Relaxed structures from a DFT study of these cases:
- an O vacancy with added S near the interface of amorphous SiO2 on amorphous InGaZnO4
- an O vacancy near the interface of amorphous SiO2 on amorphous InGaZnO4

They can include metastable forms and reference structures, such as a clean host or a free molecule. Learned potentials proposed many of the starting structures, and made any amorphous part.

A periodic cell (Ga20In20O149SSi35Zn20, charge +6), relaxed in HSE06:
245
Lattice="11 0 0 0 11 0 0 0 26.3236" pbc="T T T"
Si 9.35 10.09 0.058
Zn 0.548 5.665 0.213
O 7.701 10.039 0.291
O 6.622 1.831 0.374
Zn 8.654 2.123 0.426
O 9.864 0.579 0.492
O 1.901 2.377 0.548
O 1.717 7.299 0.536
O 4.492 10.297 0.465
O 4.563 3.696 0.615
Ga 6.206 0.082 0.705
O 1.762 10.244 0.744
O 9.679 5.976 0.798
In 5.485 5.756 0.944
O 6.806 7.411 1.065
O 10.147 9.085 1.077
In 0.746 0.897 1.399
In 8.817 7.52 1.73
Ga 0.97 8.567 1.704
Zn 2.864 3.666 1.775
O 9.078 3.258 1.944
O 1.102 4.71 1.95
Zn 4.356 9.685 2.531
O 6.042 0.045 2.571
Ga 10.698 3.685 2.629
O 4.45 5.676 2.712
O 10.868 7.486 2.939
O 2.479 8.701 2.864
O 0.333 1.986 3.059
O 6.057 3.13 3.11
O 3.302 0.166 3.216
Zn 7.869 2.714 3.272
O 8.303 8.778 3.375
In 4.763 1.6 3.459
Zn 0.898 5.964 3.514
Zn 3.581 7.211 3.524
O 3.176 3.035 3.58
O 7.213 5.792 3.588
Zn 7.582 10.572 3.657
Ga 5.657 4.768 3.802
O 0.266 10.145 3.863
Zn 6.818 7.64 4.088
O 5.07 8.439 4.074
Ga 2.124 10.172 4.207
O 8.496 1.194 4.332
O 10.485 4.658 4.258
In 10.04 8.531 4.583
In 10.66 0.933 4.742
O 2.301 6.391 4.764
In 8.659 5.323 5.12
Ga 2.713 2.316 5.213
O 1.712 0.788 5.492
O 4.468 1.766 5.549
O 7.385 3.76 5.518
O 4.911 4.962 5.514
O 6.835 10.217 5.574
O 8.16 7.269 5.68
O 2.66 9.236 5.711
Zn 4.84 9.084 5.898
O 9.249 10.056 5.941
Ga 3.151 5.302 5.968
Zn 0.167 4.052 6.132
O 0.07 7.518 6.108
O 10.273 2.321 6.206
In 8.175 2.033 6.336
O 2.13 3.781 6.301
Ga 1.843 7.82 6.501
S 7.89 9.935 6.638
Ga 5.919 4.122 6.839
O 9.773 5.108 7.012
O 4.343 10.422 7.235
Ga 4.831 1.234 7.311
O 2.959 6.583 7.304
O 6.281 2.372 7.44
Ga 7.511 7.313 7.432
O 7.899 0.187 7.513
O 5.8 7.974 7.475
In 2.163 10.808 7.522
Ga 10.307 6.756 7.636
O 7.035 5.361 7.831
O 3.155 1.71 7.99
O 0.24 0.225 8.057
O 4.392 4.461 8.146
Zn 10.694 2.002 8.199
O 1.458 8.784 8.182
Zn 4.713 6.512 8.316
O 9.056 7.911 8.333
O 8.747 2.465 8.431
Ga 2.74 3.403 8.532
Zn 10.518 9.552 8.665
O 0.858 3.504 8.852
Ga 8.052 4.143 8.868
O 0.469 6.362 9.001
In 4.825 9.631 9.103
O 5.597 0.56 9.288
Ga 7.296 1.382 9.333
In 2.151 7.43 9.702
O 4.274 7.827 9.729
Ga 10.906 4.806 9.805
O 3.036 10.548 9.915
O 6.87 3.167 10.011
O 9.048 5.106 10.04
Zn 5.192 4.201 10.071
O 3.476 3.176 10.332
O 10.393 10.111 10.533
O 3.156 5.88 10.724
O 6.05 5.905 10.696
O 8.128 0.528 10.788
In 3.941 1.203 10.759
Zn 1.416 10.242 11.026
O 9.7 2.622 11.435
Ga 7.795 5.787 11.39
Ga 10.31 0.894 11.512
O 0.57 4.999 11.486
Ga 4.598 6.739 11.544
Zn 2.478 4.3 11.61
O 1.541 8.312 11.563
In 8.65 9.54 11.587
O 1.13 1.056 11.746
O 8.599 7.372 11.824
O 5.716 1.674 11.984
In 7.693 2.443 12.029
O 4.597 8.371 12.438
O 7.449 4.459 12.645
In 0.306 6.81 12.588
Zn 10.611 3.795 12.734
O 3.514 0.938 12.854
O 9.851 10.795 13.017
O 4.419 5.52 13.153
O 7.516 9.44 13.326
Si 5.011 1.283 13.432
In 2.704 8.665 13.441
O 2.302 3.998 13.504
O 10.099 5.476 13.673
O 2.09 6.668 13.729
O 10.367 8.314 13.657
In 1.73 1.5 13.848
Zn 8.454 7.711 13.844
Ga 5.689 8.969 13.858
O 1.288 10.154 13.914
O 5.637 10.914 14.013
O 8.202 1.839 14.071
O 10.814 2.429 14.089
In 5.929 4.342 14.115
Si 3.02 5.351 14.068
Si 10.701 9.848 14.057
O 5.171 2.52 14.398
Zn 7.53 0.076 14.483
O 6.567 7.445 14.588
Si 9.455 2.396 14.99
O 4.071 8.91 14.957
Si 9.761 5.342 15.265
O 9.09 3.894 15.46
O 10.077 10.025 15.534
O 3.515 5.425 15.585
O 8.677 6.54 15.592
O 2.346 1.632 15.733
O 6.475 5.088 15.848
Si 7.025 6.562 15.897
O 0.1 5.528 16.107
O 9.672 1.472 16.275
Si 4.01 9.459 16.508
O 5.332 10.366 16.604
O 7.801 10.727 16.554
Si 9.436 10.938 16.703
O 2.656 10.252 16.794
Si 2.444 0.851 17.118
O 4.369 3.519 17.067
Si 3.624 4.929 17.141
O 6.666 7.297 17.264
Si 6.459 0.027 17.518
O 4.194 8.241 17.506
O 6.24 1.615 17.587
O 2.103 4.851 17.686
Si 0.582 5.393 17.651
O 1.115 1.04 18.001
O 3.689 1.277 18.077
Si 4.873 2.372 18.064
O 4.551 5.848 18.105
Si 5.302 7.27 18.158
O 9.953 10.61 18.163
O 0.505 6.879 18.282
O 10.565 4.393 18.405
Si 10.918 0.657 18.986
O 6.551 10.335 18.961
O 9.984 1.939 19.268
O 5.215 3.01 19.502
O 5.808 7.855 19.585
Si 10.278 3.459 19.695
O 2.502 7.904 19.701
Si 1.004 7.295 19.756
Si 5.833 9.414 20.09
O 0.448 0 20.339
O 4.272 9.771 20.326
O 3.044 4.17 20.419
O 0.054 8.401 20.449
O 9.002 4.016 20.542
O 0.594 3.414 20.631
Si 4.588 3.848 20.709
O 1.037 5.962 20.659
O 5.309 5.289 20.947
Si 3.238 8.678 20.917
Si 1.634 4.537 21.087
Si 0.575 9.703 21.271
O 6.559 9.619 21.504
O 3.975 7.555 21.84
O 2.1 9.454 21.759
O 4.73 2.981 22.069
Si 8.687 3.912 22.112
Si 4.984 6.335 22.13
O 7.34 3.104 22.458
O 6.39 6.968 22.603
O 10.709 9.929 22.601
O 1.829 4.61 22.692
O 9.991 3.265 22.825
O 8.551 5.396 22.814
O 8.836 8.084 22.822
O 5.951 0.849 22.855
Si 6.635 10.401 22.918
Si 5.952 2.443 22.96
Si 7.889 6.83 23.136
O 8.22 10.645 23.172
Si 9.366 9.534 23.337
O 4.329 5.453 23.357
Si 2.884 4.914 23.846
O 5.983 9.608 24.175
Si 10.479 3.277 24.35
O 5.665 2.857 24.514
O 0.644 2.17 24.602
O 2.923 3.528 24.722
O 2.355 6.161 24.784
O 7.726 6.807 24.778
O 9.69 9.512 24.936
O 10.842 4.747 24.963
O 2.868 0.745 25.142
O 2.876 8.958 25.137
O 9.065 3.034 25.168
Si 2.132 2.224 25.25
In 6.335 8.223 25.534
In 8.703 5.112 25.559
Si 2.867 7.415 25.672
Si 3.02 10.35 25.963
Si 5.837 3.168 26.067
O 4.433 7.158 26.097
O 6.835 4.458 26.305

A periodic cell (Ga20In20O149SSi35Zn20, charge +4), relaxed in HSE06:
245
Lattice="11 0 0 0 11 0 0 0 26.3236" pbc="T T T"
Si 9.305 10.096 0.087
O 6.581 1.851 0.344
Zn 0.482 5.714 0.32
O 7.647 10.039 0.285
O 4.449 10.32 0.439
Zn 8.624 2.143 0.517
O 1.655 7.34 0.54
O 9.806 0.573 0.589
O 1.802 2.389 0.593
O 4.488 3.695 0.602
Ga 6.153 0.106 0.669
O 1.713 10.265 0.775
In 5.368 5.774 0.912
O 9.613 5.989 0.913
O 6.752 7.377 1.017
O 10.082 9.038 1.057
In 0.701 0.882 1.529
Zn 2.783 3.67 1.808
In 8.714 7.535 1.806
Ga 0.934 8.595 1.773
O 9.023 3.342 1.982
O 1.069 4.772 2.035
O 6.022 0.095 2.529
Zn 4.395 9.693 2.558
Ga 10.63 3.78 2.701
O 4.41 5.708 2.705
O 2.508 8.685 2.865
O 10.896 7.495 2.989
O 0.297 2.087 3.108
O 6.027 3.217 3.079
O 3.318 0.191 3.168
Zn 7.852 2.881 3.405
O 8.294 8.826 3.38
In 4.769 1.646 3.468
Zn 7.614 10.637 3.521
O 3.146 3.007 3.567
Zn 3.608 7.23 3.602
O 0.309 10.192 3.624
Zn 0.91 5.995 3.678
Ga 5.644 4.858 3.797
O 7.158 5.955 3.791
O 5.078 8.499 4.068
Ga 2.135 10.187 4.142
O 8.51 1.23 4.236
O 10.396 4.746 4.331
Zn 6.872 7.809 4.442
In 10.047 8.513 4.614
In 10.637 0.909 4.706
O 2.389 6.366 4.889
Ga 2.659 2.3 5.195
In 8.551 5.459 5.327
O 1.672 0.744 5.429
O 7.443 3.711 5.432
O 6.936 10.23 5.438
O 4.877 4.847 5.48
O 4.402 1.713 5.566
O 2.656 9.266 5.68
O 8.448 7.503 5.795
O 9.483 10.222 5.822
Zn 4.844 9.111 5.905
Zn 0.081 4.036 6.129
O 0.189 7.45 6.073
O 10.271 2.272 6.23
O 2.029 3.747 6.245
Ga 3.198 5.204 6.166
In 8.19 1.994 6.306
Ga 1.968 7.742 6.446
S 8.07 10.408 6.479
Ga 5.825 3.921 6.763
O 6.022 7.885 6.974
O 9.7 5.091 7.112
O 6.307 2.2 7.313
O 4.422 10.319 7.347
Ga 4.793 1.148 7.358
O 3.155 6.623 7.363
In 2.197 10.7 7.412
Ga 10.348 6.767 7.59
Ga 7.681 8.339 7.636
O 6.78 5.122 7.817
O 3.075 1.555 7.955
O 4.205 4.21 7.97
O 0.33 0.189 8.111
Zn 10.661 1.917 8.218
Zn 5.177 6.602 8.151
O 1.582 8.743 8.152
O 8.669 2.35 8.418
O 9.381 8.109 8.363
Ga 2.668 3.224 8.544
Zn 10.725 9.508 8.73
O 0.814 3.405 8.831
Ga 8.002 4.123 8.77
O 0.566 6.271 8.891
O 5.548 0.732 9.296
O 7.084 9.112 9.296
In 5.035 9.644 9.303
Ga 7.222 1.477 9.468
In 2.329 7.295 9.547
O 4.426 7.729 9.593
Ga 10.919 4.763 9.738
Zn 5.091 4.286 9.921
O 9.063 5.016 9.945
O 6.833 3.247 10.021
O 3.233 10.447 10.156
O 3.442 3.095 10.314
O 3.331 5.752 10.618
O 10.353 10.069 10.591
O 6.151 5.905 10.65
O 8.145 0.617 10.827
In 3.993 1.196 10.88
In 8.385 9.328 10.903
Zn 1.478 10.163 11.023
Ga 7.884 5.735 11.316
O 0.612 4.987 11.401
Ga 4.69 6.741 11.441
O 1.582 8.212 11.429
O 9.817 2.58 11.467
Ga 10.264 0.776 11.562
Zn 2.505 4.294 11.568
O 8.891 7.222 11.689
O 1.125 0.924 11.8
In 7.788 2.572 12.008
O 5.776 1.769 12.052
In 0.192 6.828 12.42
O 4.601 8.345 12.37
Zn 10.804 3.744 12.747
O 7.492 4.528 12.664
O 7.448 9.328 12.755
O 3.625 0.897 12.982
O 4.427 5.542 13.133
O 9.833 10.821 13.181
In 2.7 8.586 13.361
Si 5.135 1.294 13.507
O 2.313 3.993 13.451
O 10.186 5.41 13.639
O 2.042 6.639 13.634
Zn 8.477 7.803 13.611
Zn 7.869 0.005 13.733
O 10.384 8.265 13.685
Ga 5.719 9.045 13.727
In 1.734 1.344 13.862
O 1.291 10.07 13.935
O 8.238 1.894 14.002
Si 3.002 5.361 14.009
O 5.897 10.927 13.963
O 10.883 2.404 14.138
In 5.925 4.341 14.075
Si 10.697 9.785 14.114
O 5.254 2.513 14.503
O 6.741 7.719 14.598
O 4.083 9.025 14.844
Si 9.481 2.376 14.973
Si 9.789 5.323 15.211
O 9.114 3.877 15.454
O 3.449 5.449 15.547
O 8.721 6.527 15.527
O 10.08 9.926 15.597
O 2.364 1.641 15.727
O 6.395 5.286 15.724
Si 7.101 6.687 15.834
O 0.11 5.499 16.099
O 9.645 1.409 16.235
Si 4.028 9.519 16.416
O 5.294 10.482 16.553
O 7.804 10.652 16.683
Si 9.399 10.885 16.712
O 2.663 10.268 16.786
O 4.384 3.568 17.037
Si 2.466 0.868 17.113
Si 3.622 4.971 17.098
O 6.732 7.336 17.252
O 4.243 8.269 17.374
Si 6.452 0.07 17.487
O 6.26 1.669 17.585
Si 0.581 5.378 17.637
O 2.118 4.88 17.697
O 1.149 1.074 18.012
Si 4.887 2.418 18.035
O 4.559 5.899 18.049
O 3.703 1.324 18.069
Si 5.329 7.313 18.083
O 10.011 10.592 18.156
O 0.461 6.862 18.278
O 10.586 4.368 18.413
Si 10.945 0.646 18.967
O 6.42 10.411 18.961
O 9.999 1.916 19.27
O 5.192 3.075 19.479
O 5.758 7.899 19.538
Si 10.28 3.434 19.695
Si 0.953 7.29 19.745
O 2.456 7.894 19.69
Si 5.757 9.45 20.067
O 4.194 9.77 20.347
O 0.482 10.994 20.327
O 3.021 4.23 20.441
O 0.003 8.402 20.432
O 8.985 3.965 20.53
O 0.58 3.41 20.659
Si 4.566 3.883 20.701
O 0.979 5.971 20.672
Si 3.184 8.654 20.92
O 5.306 5.308 20.979
Si 1.599 4.556 21.103
Si 0.536 9.696 21.261
O 6.493 9.636 21.486
O 3.925 7.535 21.842
O 2.041 9.4 21.783
O 4.697 2.989 22.045
Si 8.646 3.94 22.098
Si 4.944 6.336 22.165
O 7.302 3.132 22.472
O 10.655 9.951 22.575
O 1.775 4.626 22.708
O 8.501 5.461 22.678
O 6.324 6.999 22.679
O 8.771 8.132 22.845
O 5.904 0.869 22.854
O 9.933 3.336 22.877
Si 6.591 10.42 22.896
Si 5.909 2.464 22.958
Si 7.855 6.848 23.137
O 8.176 10.69 23.126
Si 9.318 9.585 23.336
O 4.274 5.443 23.375
Si 2.816 4.939 23.872
O 5.97 9.621 24.165
Si 10.406 3.323 24.409
O 5.596 2.88 24.504
O 0.568 2.209 24.629
O 2.83 3.565 24.767
O 2.289 6.214 24.763
O 7.735 6.787 24.778
O 9.651 9.611 24.929
O 10.771 4.786 25.048
O 2.8 9.004 25.138
O 2.794 0.783 25.171
O 9.003 3.053 25.231
Si 2.045 2.253 25.302
In 6.314 8.222 25.513
In 8.645 5.124 25.685
Si 2.792 7.46 25.669
Si 2.958 10.383 25.988
Si 5.773 3.18 26.062
O 4.365 7.193 26.062
O 6.748 4.484 26.302

A periodic cell (Ga20In20O149SSi35Zn20, charge +4), relaxed in HSE06:
245
Lattice="11 0 0 0 11 0 0 0 26.3236" pbc="T T T"
Si 9.317 10.117 0.062
O 6.603 1.877 0.338
Zn 0.533 5.796 0.315
O 7.658 10.043 0.253
Zn 8.632 2.165 0.507
O 4.495 10.369 0.456
O 9.805 0.596 0.563
O 1.857 2.395 0.614
O 4.507 3.723 0.6
O 1.653 7.455 0.584
Ga 6.193 0.137 0.666
O 1.776 10.335 0.741
In 5.384 5.779 0.904
O 9.656 5.995 0.974
O 6.778 7.395 1.062
O 10.061 9.078 1.073
In 0.691 0.915 1.533
In 8.752 7.568 1.814
Ga 0.973 8.78 1.846
Zn 2.78 3.665 1.855
O 9.011 3.343 1.982
O 1.081 4.821 2.025
O 6.164 0.072 2.535
Zn 4.544 9.678 2.577
Ga 10.594 3.87 2.693
O 4.425 5.703 2.699
O 2.631 8.748 2.844
O 6.077 3.212 2.981
O 0.337 2.218 3.081
O 10.928 7.651 3.077
O 0.588 10.435 3.22
O 3.63 0.13 3.429
Zn 7.898 2.81 3.416
Zn 7.783 10.561 3.429
In 4.901 1.675 3.53
Zn 3.624 7.243 3.538
O 8.262 8.736 3.491
O 3.22 2.973 3.6
Zn 0.867 6.046 3.617
Ga 5.629 4.802 3.774
O 7.157 5.835 3.883
O 5.129 8.476 4.135
Ga 2.244 10.204 4.136
O 8.588 1.084 4.206
O 10.342 4.822 4.326
Zn 6.825 7.653 4.484
In 10.776 0.935 4.598
O 2.368 6.4 4.785
In 9.909 8.256 4.782
Ga 2.761 2.302 5.26
O 7.421 3.422 5.324
O 1.789 0.728 5.425
O 4.888 4.803 5.473
In 8.341 5.276 5.579
O 4.593 1.973 5.709
O 2.58 9.204 5.698
O 10.02 10.162 5.718
O 8.336 7.345 5.885
Zn 0.116 4.076 6.019
Ga 3.171 5.229 5.972
Zn 4.687 8.928 5.967
O 10.413 2.277 6.152
O 2.077 3.76 6.244
O 0.133 7.249 6.154
In 8.339 1.873 6.302
Ga 1.867 7.709 6.498
O 7.639 9.861 6.536
Ga 5.78 3.672 6.697
S 8.998 10.531 6.898
O 5.856 7.693 7.003
O 9.733 4.958 7.191
O 3.029 6.505 7.311
O 4.4 10.276 7.32
Ga 4.843 1.073 7.45
O 6.472 1.967 7.425
O 6.998 4.887 7.496
In 2.211 10.678 7.481
Ga 7.525 8.227 7.609
Ga 10.27 6.667 7.706
O 3.114 1.594 7.92
O 4.383 4.216 8.058
Zn 4.912 6.435 8.136
O 0.405 0.215 8.216
Zn 10.785 1.97 8.177
O 1.501 8.707 8.156
O 8.814 2.314 8.4
O 9.252 8.016 8.367
Ga 2.753 3.273 8.551
Ga 8.134 4.055 8.669
Zn 10.612 9.513 8.699
O 0.907 3.43 8.866
O 0.497 6.276 9.01
Ga 7.207 1.447 9.347
O 7.001 9.038 9.276
In 4.984 9.579 9.317
O 5.483 0.674 9.352
In 2.227 7.312 9.628
O 4.316 7.685 9.573
Ga 10.926 4.709 9.793
O 6.906 3.212 9.944
O 9.061 4.991 9.932
Zn 5.181 4.165 9.989
O 3.136 10.431 10.058
O 3.477 3.087 10.336
O 6.097 5.861 10.602
O 10.305 10.03 10.576
O 8.101 0.582 10.737
O 3.22 5.76 10.662
In 3.931 1.148 10.871
In 8.326 9.291 10.856
Zn 1.408 10.151 10.988
Ga 7.848 5.697 11.267
O 9.788 2.545 11.45
Ga 4.634 6.694 11.433
Ga 10.229 0.745 11.531
O 0.582 4.937 11.463
O 1.523 8.224 11.475
Zn 2.487 4.253 11.592
O 8.827 7.194 11.67
O 1.093 0.905 11.79
In 7.752 2.518 11.939
O 5.734 1.771 12.032
O 4.566 8.327 12.343
In 0.169 6.793 12.457
O 7.451 4.479 12.604
O 7.407 9.323 12.72
Zn 10.722 3.716 12.759
O 3.595 0.862 12.963
O 4.424 5.529 13.129
O 9.799 10.805 13.163
In 2.669 8.579 13.369
Si 5.105 1.282 13.488
O 2.328 3.966 13.476
O 2.03 6.621 13.639
Zn 8.434 7.79 13.573
O 10.133 5.395 13.655
O 10.338 8.252 13.681
Ga 5.691 9.031 13.7
Zn 7.839 10.99 13.715
In 1.699 1.33 13.852
O 1.252 10.059 13.941
O 5.868 10.916 13.941
O 8.203 1.884 13.972
Si 3.001 5.346 14.014
O 10.845 2.388 14.144
In 5.93 4.308 14.059
Si 10.658 9.773 14.107
O 5.214 2.497 14.49
O 6.725 7.72 14.585
O 4.064 9.022 14.834
Si 9.433 2.363 14.962
Si 9.748 5.308 15.231
O 9.063 3.862 15.451
O 3.44 5.464 15.552
O 8.694 6.518 15.552
O 10.04 9.923 15.589
O 2.362 1.637 15.703
O 6.365 5.286 15.699
Si 7.073 6.686 15.825
O 0.076 5.47 16.11
O 9.595 1.404 16.23
Si 4.008 9.52 16.408
O 5.27 10.486 16.552
O 7.776 10.639 16.693
Si 9.368 10.88 16.711
O 2.643 10.271 16.777
O 4.378 3.572 17.029
Si 2.45 0.874 17.096
Si 3.611 4.973 17.096
O 6.698 7.335 17.241
O 4.214 8.268 17.367
Si 6.427 0.071 17.49
O 6.239 1.671 17.59
Si 0.571 5.368 17.642
O 2.107 4.866 17.693
O 1.125 1.092 17.979
Si 4.867 2.424 18.035
O 3.679 1.333 18.061
O 4.538 5.901 18.058
Si 5.302 7.318 18.081
O 9.993 10.605 18.153
O 0.467 6.858 18.27
O 10.586 4.369 18.441
Si 10.941 0.656 18.954
O 6.398 10.421 18.967
O 10.007 1.923 19.298
O 5.162 3.091 19.479
O 5.737 7.909 19.532
Si 10.29 3.441 19.728
Si 0.948 7.295 19.739
O 2.456 7.891 19.695
Si 5.74 9.456 20.071
O 0.509 10.995 20.299
O 10.996 8.414 20.41
O 4.179 9.781 20.354
O 3.021 4.265 20.485
O 8.997 3.977 20.563
O 0.59 3.424 20.694
Si 4.566 3.901 20.715
O 0.96 5.986 20.679
Si 3.178 8.656 20.925
O 5.318 5.32 21.001
Si 1.594 4.587 21.137
Si 0.533 9.703 21.241
O 6.481 9.638 21.49
O 3.936 7.55 21.845
O 2.027 9.392 21.787
O 4.715 2.999 22.051
Si 8.661 3.944 22.131
Si 4.953 6.354 22.183
O 7.325 3.117 22.491
O 10.639 9.976 22.542
O 1.766 4.697 22.745
O 8.499 5.458 22.727
O 6.334 7.006 22.708
O 8.786 8.13 22.849
O 5.901 0.87 22.865
O 9.963 3.358 22.9
Si 6.581 10.417 22.903
Si 5.921 2.466 22.965
O 8.166 10.683 23.14
Si 7.864 6.857 23.168
Si 9.322 9.59 23.327
O 4.272 5.483 23.402
Si 2.816 4.99 23.909
O 5.96 9.616 24.169
Si 10.438 3.363 24.431
O 5.604 2.893 24.506
O 0.599 2.249 24.664
O 2.845 3.61 24.784
O 2.304 6.25 24.841
O 7.759 6.822 24.813
O 9.687 9.619 24.916
O 2.86 0.833 25.149
O 10.791 4.833 25.068
O 2.864 9.044 25.133
O 9.031 3.095 25.244
Si 2.086 2.285 25.32
In 6.331 8.253 25.548
In 8.678 5.156 25.72
Si 2.805 7.523 25.722
Si 3.012 10.432 25.974
Si 5.789 3.203 26.061
O 4.38 7.242 26.122
O 6.768 4.51 26.287

A periodic cell (Ga20In20O149SSi35Zn20, charge +3, net moment 1 μB), relaxed in HSE06:
245
Lattice="11 0 0 0 11 0 0 0 26.3236" pbc="T T T"
Si 9.325 10.087 0.118
O 7.662 10.039 0.273
O 4.607 10.251 0.264
O 6.647 1.848 0.363
Zn 0.444 5.712 0.439
Zn 8.699 2.14 0.536
O 1.584 7.371 0.528
O 9.862 0.552 0.606
O 1.901 2.369 0.649
O 4.55 3.667 0.579
Ga 6.196 0.12 0.712
O 1.867 10.274 0.746
In 5.375 5.751 0.906
O 9.541 5.971 0.899
O 6.642 7.445 1.093
O 10.043 9.008 1.101
In 0.786 0.816 1.585
In 8.653 7.534 1.758
Zn 2.84 3.666 1.892
Ga 0.943 8.634 1.865
O 9.019 3.229 2.087
O 1.024 4.7 2.121
O 6.08 10.938 2.55
O 4.305 5.484 2.65
Zn 4.595 9.447 2.708
Ga 10.629 3.647 2.807
O 2.633 8.52 2.826
O 6.022 2.993 3.095
O 10.927 7.465 3.067
O 0.322 1.992 3.212
O 0.576 10.23 3.16
O 3.543 10.952 3.285
O 8.214 8.664 3.444
Zn 7.846 2.649 3.456
In 4.814 1.468 3.629
O 3.166 2.815 3.596
Zn 3.567 7.012 3.628
Zn 7.639 10.467 3.566
Ga 5.52 4.622 3.771
O 7.042 5.674 3.781
Zn 0.817 5.892 3.776
Ga 2.218 10.004 4.067
O 5.058 8.21 4.226
O 8.538 0.998 4.295
O 10.331 4.576 4.441
Zn 6.833 7.522 4.487
In 10.663 0.645 4.693
In 9.916 8.233 4.716
O 2.371 6.163 4.926
Ga 2.622 2.183 5.229
In 8.402 5.171 5.342
O 1.724 0.553 5.375
O 7.343 3.367 5.504
O 4.811 4.619 5.47
O 6.591 10.172 5.486
O 2.593 9.042 5.63
O 4.386 1.698 5.743
O 8.388 7.193 5.718
O 10.196 9.921 5.839
O 0.107 7.085 6.099
Zn 4.77 8.847 6.096
Zn 10.966 3.796 6.238
O 10.323 1.962 6.327
O 1.94 3.581 6.3
Ga 3.192 5.015 6.271
In 8.244 1.768 6.412
Ga 1.879 7.502 6.392
S 7.649 10.318 6.598
Ga 5.7 3.609 6.769
O 6.041 7.713 7.135
O 9.495 4.835 7.186
In 2.11 10.495 7.258
O 3.048 6.46 7.402
Ga 4.602 0.95 7.545
O 6.226 1.885 7.539
O 4.285 10.114 7.517
Ga 10.171 6.523 7.605
O 6.672 4.916 7.71
Zn 10.542 9.375 7.714
O 4.07 3.946 7.902
Ga 7.508 8.374 7.945
O 2.834 1.333 7.979
O 1.452 8.588 8.032
O 9.273 8.004 8.283
Zn 10.535 1.651 8.404
O 8.616 2.275 8.45
Ga 2.476 3.046 8.459
Zn 5.488 6.447 8.492
O 0.394 10.941 8.457
Ga 7.987 4.056 8.688
O 0.645 3.23 8.83
O 0.485 6.048 8.808
Ga 6.761 1.516 9.432
In 2.29 7.024 9.404
O 6.977 9.193 9.52
O 5.054 0.711 9.556
O 4.299 7.69 9.571
In 4.833 9.632 9.741
Ga 10.836 4.611 9.767
O 6.669 3.317 9.934
O 9.005 4.985 9.902
Zn 4.864 4.069 9.95
Zn 0.992 9.809 10.209
O 3.174 3.003 10.254
O 6.274 6.142 10.457
O 3.513 5.561 10.561
O 2.912 10.191 10.729
O 7.698 0.735 10.773
O 10.311 10.473 10.864
In 8.38 9.718 10.989
In 3.19 1.161 11.121
O 1.397 8.048 11.083
Ga 7.936 5.865 11.242
O 0.565 5 11.393
Ga 4.766 6.75 11.382
O 9.769 2.586 11.455
Zn 2.395 4.286 11.542
O 8.961 7.321 11.671
Ga 10.591 0.988 11.931
In 7.74 2.596 11.901
O 1.306 1.652 12.026
O 4.781 8.531 12.081
O 5.684 2.376 12.231
In 0.162 6.947 12.384
O 7.578 4.618 12.552
Zn 10.548 3.901 12.689
In 2.749 8.921 12.838
O 7.599 9.528 12.878
O 4.585 5.736 13.086
O 3.613 1.126 13.164
O 9.93 0.078 13.445
O 2.216 6.872 13.385
Si 5.15 1.548 13.539
O 2.486 4.187 13.469
Zn 8.526 7.912 13.576
Ga 5.779 9.217 13.586
O 5.947 0.144 13.736
O 10.198 5.565 13.663
O 10.414 8.422 13.687
O 1.373 10.158 13.731
Si 3.138 5.634 13.924
Zn 7.917 0.182 13.989
O 8.238 2.111 14.034
In 6.018 4.312 13.952
In 1.92 2.109 14.061
O 10.86 2.704 14.164
Si 10.847 9.907 14.161
O 6.682 7.776 14.423
O 4.101 9.205 14.559
O 5.215 2.613 14.719
Si 9.476 2.575 15.012
Si 9.768 5.496 15.228
O 9.096 4.061 15.539
O 3.453 5.65 15.496
O 8.682 6.697 15.471
O 6.396 5.358 15.588
Si 7.035 6.789 15.683
O 10.371 10.041 15.716
O 2.126 2.039 16.015
O 0.077 5.704 16.122
Si 4.057 9.687 16.134
O 9.728 1.559 16.229
O 5.396 10.565 16.327
O 7.898 10.798 16.447
O 2.75 10.535 16.508
Si 9.513 0.018 16.675
Si 3.613 5.113 17.031
O 4.398 3.723 17.053
O 6.653 7.48 17.077
O 4.193 8.449 17.142
Si 2.472 1.006 17.172
Si 6.517 0.176 17.291
O 6.303 1.771 17.432
O 2.11 4.973 17.629
Si 0.595 5.527 17.634
Si 5.257 7.505 17.909
O 3.785 1.417 18.041
Si 4.956 2.528 17.963
O 4.495 6.094 17.971
O 1.254 0.917 18.221
O 9.913 10.758 18.199
O 0.558 7.004 18.293
O 10.59 4.551 18.448
O 6.495 10.511 18.766
Si 10.909 0.72 19.056
O 10.055 2.077 19.249
O 5.331 3.124 19.424
O 5.723 8.064 19.361
O 2.583 8.079 19.64
Si 10.314 3.587 19.713
Si 1.118 7.395 19.741
Si 5.85 9.589 19.926
O 4.321 9.951 20.331
O 3.091 4.102 20.398
O 0.265 0.074 20.48
O 0.139 8.442 20.483
O 9.06 4.117 20.622
O 1.253 6.055 20.625
O 0.618 3.527 20.653
Si 4.658 3.883 20.659
O 5.273 5.367 20.91
Si 3.31 8.822 20.883
Si 1.724 4.591 21.074
O 6.668 9.725 21.308
Si 0.599 9.754 21.323
O 2.162 9.593 21.719
O 4.024 7.665 21.791
O 4.849 3.009 22.009
Si 4.977 6.402 22.108
Si 8.747 3.965 22.192
O 7.428 3.097 22.488
O 6.418 6.979 22.538
O 1.876 4.647 22.679
O 10.809 9.839 22.712
O 6.023 0.848 22.824
Si 6.716 10.393 22.79
Si 6.021 2.442 22.948
O 10.052 3.35 22.921
O 8.862 8.076 22.889
O 8.536 5.415 22.959
O 8.299 10.65 23.065
Si 7.856 6.872 23.213
O 4.317 5.528 23.343
Si 9.406 9.533 23.378
Si 2.878 4.975 23.873
O 6.08 9.49 23.966
O 5.686 2.854 24.491
Si 10.492 3.331 24.468
O 0.654 2.224 24.695
O 2.893 3.598 24.772
O 2.311 6.231 24.753
O 7.622 6.872 24.838
O 9.678 9.585 24.972
O 10.829 4.801 25.102
O 2.839 8.995 25.094
O 2.905 0.815 25.16
O 9.069 3.054 25.252
Si 2.143 2.272 25.351
In 8.657 5.157 25.578
In 6.187 8.335 25.577
Si 2.754 7.473 25.688
Si 3.055 10.38 25.939
Si 5.843 3.166 26.056
O 4.323 7.191 26.12
O 6.797 4.491 26.287
